Computed values

[PBEsol] Sc6Al2CO (space group Fm-3m), Zn substituting for Al, 1 in 8: electronic density of states near the Fermi level (within about 0.4 eV) = 0.435 states/eV per atom
[LDA] orthorhombic PtSi (space group Pnma): electronic density of states near the Fermi level (within about 0.4 eV) = 0.244 states/eV per atom